Simulation summary

The reaction C2H2N3* + H2 → triazole + H* at a full inhibitor layer of 1,2,4-triazole (bound by triazole → C2H2N3* + ½ H2; 5.6 per nm²) on TiN (100), bare (slab cell with a surface area of 1.78 nm²) was studied in r2SCAN+rVV10 (remark: this method missed its lab check on layers' densities and losses; a higher saddle may lie on the way; the top comes before the co-reactant splits), where its activation energy from the adsorbed state equals 1.15 eV and its saddle-point energy relative to the isolated reactants equals 1.09 eV.
The reaction Ru(C6H6)(chd·H)* + H2 → RuH(C6H6)* + chd·H2 on amorphous HfO2 (6.7 OH per nm²) after chemisorption of Ru(C6H6)(chd) as O-Ru(C6H6)(chd·H)* at O-H* sites, with no ligand released (slab cell with a surface area of 1.19 nm²) was studied in r2SCAN+rVV10 (remark: not checked against measurements; a lower path may exist; one patch of a glass that a learned potential made; other bonds change too), where its activation energy from the adsorbed state equals 0.83 eV and its saddle-point energy relative to the isolated reactants equals 0.70 eV.
Within r2SCAN+rVV10, the reaction O-[C3H9Si]* + Ni(dmap)2 → O-Ni(dmap)* + [C3H9Si]dmap (Ni(dmap)2 = bis(1-dimethylamino-2-propoxo)nickel) at a full inhibitor layer of (dimethylamino)trimethylsilane (bound by SiMe3(NMe2) + H* → SiC3H9* + C2H7N; 2.8 per nm²) on amorphous SiO2 with 4.1 OH per nm² (1.45 nm² cell) (remark: not checked against measurements; a higher saddle may lie on the way; crowded by its periodic images; one patch of a glass that a learned potential made; the slab has a lower form) is found to have an activation energy from the adsorbed state of 2.63 eV.